| crystal | symmetry | system | functional | remark | result |
|---|---|---|---|---|---|
| structurally distorted (100)-oriented cubic TaN with a bare surface | - | surface Ta atom (bonded to 5 N, and to N of the adsorbate; 0.6 Å below the adsorbate-free surface's top heavy atom) beside intact adsorbed pyrrole, surface coverage 0.65 nm⁻² | r2SCAN ΔSCF on r2SCAN+rVV10 geometries | its lab check passed, but had no case like this; the thin slab distorts; the surface is metastable, as it has a lower form; the slab is probably too thin, so it may be 0.4 eV off | core-level Ta 4f7/2 binding-energy shift (relative to the substrate's own line) -0.14 eV; initial-state part of the Ta 4f7/2 shift (relative to the substrate's own line) -0.23 eV; final-state (screening) part of the Ta 4f7/2 shift (relative to the substrate's own line) 0.09 eV |
| cubic Y2O3 | Ia-3 | Al on Y's site next to Zr on Y's site, in its lowest form at each charge | HSE06 | the supercell may bias an open shell's anisotropy; not checked against measurements | change in formation energy at a hydrostatic volume change of -1.5% (charge +2, Fermi level at the valence band top) -254 meV; change in formation energy at a hydrostatic volume change of +1.5% (charge +2, Fermi level at the valence band top) 239 meV; change in formation energy at -2% biaxial strain in the (001) plane in the most favourable orientation (charge +2, Fermi level at the valence band top) -378 meV; change in formation energy at +2% biaxial strain in the (001) plane in the most favourable orientation (charge +2, Fermi level at the valence band top) 358 meV; change in formation energy at -1% strain under uniaxial stress along [110] in the most favourable orientation (charge +2, Fermi level at the valence band top) -85 meV; change in formation energy at +1% strain under uniaxial stress along [110] in the most favourable orientation (charge +2, Fermi level at the valence band top) 54 meV |
| bare alpha-Al2O3(0001) | - | reaction Al* + 3 HCl(g) + 2 PEt3(g) → Al vacancy holding 3 H + AlCl3(PEt3)2(g) at a top Al atom (originally bonded to 3 O), periodic surface cell, 1.37 nm² in area | RPBE//r2SCAN+rVV10 | not checked against measurements | overall reaction energy per atom removed -2.51 eV |
| (101) face of alpha-cristobalite SiO2 carrying 4.9 hydroxyls per square nanometre as single silanols | - | surface O atom (bonded to H and Si, and to Fe of the adsorbate; level with the adsorbate-free surface's top heavy atom) beside the adsorbed product of the step O-H* + Fe(iPr-amd)2 → O-Fe(iPr-amd)* + HiPr-amd (iPr-amd = N,N'-diisopropylacetamidinato), surface coverage 0.61 nm⁻² | r2SCAN on r2SCAN+rVV10 geometries | the product may have lower forms; less sure, as electrons probably drifted into a level that the hole pulls down | Bader charge of O (with the core hole, counting its charge) -0.94 e |
| O interstitial near the amorphous ZrO2/amorphous Al2O3 interface | - | 5.5 Å from interface 1 in a-Al2O3, coordinated by 2 Al and 1 O in the 0 charge state and by 4 Al in the -2 charge state | HSE06 | one site in one model | net spin moment (charge state 0) 0.00 μB; length of the O atom's shortest bond, to O (charge state 0) 1.428 Å; intrinsic atomic orbital (IAO) charge of the O atom (charge state 0) -0.43 e |
| wurtzite AlN | P63mc | B on Al's site next to interstitial H, net spin 0 μB at charge +1 and 1 μB at charge 0 | HISS + one-dimensional multiphonon theory with HSE06 coupling | one charge is never the lowest (negative U); other routes probably dominate; such values missed their lab check badly, and real capture can be far faster | direct multiphonon capture cross-section at 300 K (electron capture at charge +1) 1.8e-16 cm² |
| reactant complex of the gas-phase reaction MoO2(acac)2 + SiH(NH2)3 → MoH(O)(OSi(NH2)3)(acac)2 | - | singlet; second reactant: a molecular model of a hydride on nitride; surface modeled: silicon nitride; acac: acetylacetonate | PBE0-D3(BJ)//ωB97X-D3(BJ) | not checked against measurements | enthalpy at 298 K relative to the separated reactants -31.2 kJ/mol |
| transition state for the gas-phase ligand-exchange reaction SiHCl(CH3)2 + BH3 → SiH2ClCH3 + BH2CH3 | - | singlet reaction channel | ωB97X-D3(BJ) | - | magnitude of the imaginary frequency 217 cm-1; Si-B distance (additional bond between the two reactants) 2.18 Å; Si-B Mayer bond order (additional bond between the two reactants) 0.37; total Hirshfeld charge on the first reactant's atoms 0.19 e |
| (2×1)-reconstructed silicon (100) surface with one bromine atom bonded to each dimer atom | - | one impact of a neutral 25 eV Ne atom, incidence normal to the surface, impact site 0.1 Å from the uppermost Si atom, passing 0.77 Å from Br sitting 2.1 Å above the top and 0.10 Å from Si sitting at the top, target at 0 K, depths relative to the host's topmost atom, positive down | r2SCAN molecular dynamics | one trajectory, not a mean | kinetic energy of the projectile (at 0.8 fs) 24.99 eV; kinetic energy of the projectile (at 5 fs) 24.90 eV; kinetic energy of the projectile (at 9.3 fs) 23.71 eV; kinetic energy of the projectile (at 13.8 fs) 16.20 eV; kinetic energy of the projectile (at 17.3 fs) 8.07 eV; kinetic energy of the projectile (at 21.1 fs) 9.99 eV |
| uncovered (110) surface of SnO2 with the rutile structure | - | ordered monolayer of the carboxylic acid C9H18O2 (R-COOH → RCOO* + H*, R = octyl, H* on a surface anion), 1-molecule cell, 2.33 molecules/nm² | optB88-vdW on rev-vdW-DF2 geometries | not checked against measurements; sensitive to the slab's thickness | reaction energy per molecule (from the uncoated surface and the gas, negative if favourable) -3.37 eV |
| threefold-coordinated Si atom bonded to two Si and one O, close to the Al2O3/Si(001) interface | - | 0.6 Å into the Si from interface 1, the upper (001) face of Si against Al2O3, total charge 0, reaction: Si• + H2S → Si-SH + H | r2SCAN+rVV10 | one path at one site in one model; the bonds that change differ from those named; the released atom ends up bonded, not free; only one step of a longer route, starting from an intermediate; not checked against measurements | reverse barrier 0.24 eV |
| Ge_Cu substitutional defect at the coincidence interface of θ-CuAl2(001) terminated by Al and two graphene layers | - | one solute atom per 1.08 nm², matched at 3:20 surface cells, rotated by 15°, graphene strained by 3.5% and -0.4% | r2SCAN+rVV10 | not checked against measurements; an idealized interface, with no sites tried inside the graphene | segregation energy from a substitutional site in bulk CuAl2 (negative if bound) (most stable site) -0.40 eV |
| substitutional Zn on an Si site near the amorphous SiO2/amorphous InGaZnO4 interface | - | 5.3 Å deep in the a-SiO2 layer measured from interface 1, bonded to 4 O | HSE06 | one site in one model; a metastable level; this method missed its lab check | vertical level above valence band of amorphous InGaZnO4 (charge -2 to -1) 1.55 eV; relaxation energy after the vertical transition (charge -2 to -1) 0.95 eV; mass-weighted displacement ΔQ between the charge states (-1/-2) 5.6 amu^½ Å |
| ordered Hf0.5Zr0.5O2 | Pc, monoclinic | point defect C_O, on the O sublattice with 1 Hf and 2 Zr neighbours, average bond length 2.11 Å, total magnetization 0 μB for q = 0 and 1 μB for q = -1, in a metastable structure at q = -1 | DD-r2SCAN | one charge is never the lowest (negative U); a lower electronic state was found; from an extrapolated curve; such values missed their lab check | relaxation energy (charge -1, from the geometry of charge 0) 3.31 eV |
| hafnia | Pca21, orthorhombic | La_Hf–H_i complex, charge +1, spin 1/2, about C1 symmetry, nucleus: Hf with 7 O at 2.02 to 2.29 Å, 2.09 Å from the atom with the most spin | DD-PBE0 on HSE06 geometries | a lower, rearranged state exists; the electron may be partly the host's own; the isotropic part lacks core polarization | isotropic ¹⁷⁷Hf hyperfine coupling a -24.2 MHz; axial ¹⁷⁷Hf hyperfine coupling b (A∥ = a + 2b) -0.97 MHz |
| polar orthorhombic Hf0.5Zr0.5O2 (S.G. 29, Pca21), 1.56% O site vacancies, uncompensated | - | (001) thin film, in-plane biaxial strain 0%, one Hf16Zr16O63 quasirandom supercell, homogeneous ferroelectric switching with the path passing through the tetragonal polymorph | r²SCAN | not checked against measurements | energy of the reversed state relative to the start, with the dopants left in place -0.3 meV per formula unit; spontaneous polarization (half the charge switched along c) 52.7 μC/cm² |
| ZnO(10-10) (wurtzite), hydroxylated, with 3.0 terminal OH/nm², 3.0 bridging OH/nm² and 3.0 H2O/nm² | - | surface O atom (bonded to 3 Zn, and to Zn of the adsorbate; 1.6 Å below the adsorbate-free surface's top heavy atom) beside the adsorbed product of the step O-H* + ZnEt2 → O-ZnEt* + C2H6, surface coverage 0.75 nm⁻² | r2SCAN on r2SCAN+rVV10 geometries | the product may have lower forms | Bader charge of O (ground state) -1.27 e; Bader charge of O (with the core hole, counting its charge) -0.81 e |
| monoclinic zirconium dioxide | P21/c, monoclinic | point defect Cr_Zr, charge +1, spin 1/2, about C1 symmetry, nucleus: O with 1 Cr at 1.84 Å and 2 Zr at 2.11 to 2.13 Å, 1.84 Å from the atom with the most spin | r2SCAN on HSE06 geometries | - | quadrupole coupling eQVzz/h of ¹⁷O -3.57 MHz; net spin on the atom (in its Voronoi cell) -0.009 electrons |
| Mn at the (20-21)[1-210] symmetric tilt boundary in hexagonal close-packed Ru | - | occupying Ru lattice sites, 1.39 solutes per nm² | LDA + Landauer transport | the same calculation in r2SCAN missed its lab check on pure metals' clean boundaries; what a magnetic solute adds depends strongly on the functional; may not be converged | specific resistance of one spin channel alone (spin up) 0.991 fΩ m²; specific resistance of one spin channel alone (spin down) 1.09 fΩ m² |
| ZrSiO4 in the amorphous state | - | reaction Zr-O + NH3 → Zr-NH2 + H-O of one molecule with one Zr-O bond, at one representative 2.24 Å Zr–O bond, attacked Zr coordinated by 6 O, leaving O by 1 Si and 2 Zr at 106° and 129° to that bond | transition-state theory on r2SCAN+rVV10 | not checked against measurements; a learned potential made the glass; other bonds change too; may be several orders of magnitude too high; the search is unsure in glasses with a metal; includes the molecule's move from another atom, where it may react more easily; the attacked bond doesn't fully break; no tunnelling or back reaction | log10 of the rate constant in s⁻¹ (once the molecule is beside the bond, 25 °C) -47.3 |
| ordered In0.5Al0.5P | P-4m2, tetragonal | point defect Mn_In | DD-RSH-CAM | this method missed its lab check on levels | zero phonon line (electron capture at charge 0) 1.96 eV; relaxation energy (electron capture at charge 0) 0.16 eV; mean phonon energy (electron capture at charge 0) 35 meV; lower bound on the Huang Rhys factor (electron capture at charge 0) 4.6; classical barrier to nonradiative capture (electron capture at charge 0) 4.99 eV; emission peak if radiative (electron capture at charge 0) 1.80 eV |
| amorphous gallium-zinc oxide (1:2 Ga:Zn) | - | Zn atom (bonded to 4 O; 3.30 Å from the defect) at an O vacancy holding one H (charge +1; as H on metal; the missing O was bonded to 2 Ga and 1 Zn; nearest metals Ga at 2.1 Å, Zn at 2.3 Å, Ga at 2.4 Å, Ga at 3.0 Å and Zn at 3.2 Å) | r²SCAN | not checked against measurements; a learned potential made the glass; includes a lasting rearrangement of the glass; without the cell's charged background, about 0.2 eV higher per unit of positive charge; with the core hole its sign may differ | initial-state Zn 1s binding-energy shift (relative to its element's mean in the defect-free film) 0.08 eV; initial-state Zn 1s binding-energy shift (relative to the same atom without the defect) 0.24 eV |
| beta-silicon nitride | - | Mg_Si–H_i complex, total spin moment of 1 μB in the 0 charge state and 0 μB in the -1 charge state, with a metastable structure in the 0 charge state | HSE06 | from an extrapolated curve; such barriers missed their lab check, and real ones can be far lower | classical capture barrier from the configuration-coordinate curves (hole capture at charge -1) 0.00 eV; Marcus capture barrier (hole capture at charge -1) 0.01 eV |
| SiH2CH3* → CH3* + SiH2* step on the Si-terminated ZrSi2(021) slab (bulk axes ordered c < a < b) | - | - | r2SCAN+rVV10//rev-vdW-DF2 | the same calculation in rev-vdW-DF2 missed its lab check; the barrier may be too low, as DFT didn't follow the whole path; a much lower path may exist | activation barrier from the adsorbed reactant 1.80 eV |